DFT results

formula & case & functional & remark & formation energy of the F-substituted slab from the clean slab and HF with loss of H$_2$O, per O replaced by 2 F (negative if favourable) [eV] \\
\hline
freestanding (110)-oriented tetragonal Hf$_{0.5}$Zr$_{0.5}$O$_2$ (P42/nmc) thin film with a thickness of 2 cation layers & indices based on a 3.6 × 3.6 × 5.2 Å unit cell, alternating Hf/Zr layers, 2 substitution(s) of 2 F for one O per 26 Å² on each side & r2SCAN on r2SCAN+rVV10 geometries & not checked against measurements; the film left that phase as it relaxed, and what it became depends on the search; the bare film was held to its symmetry & -3.814 \\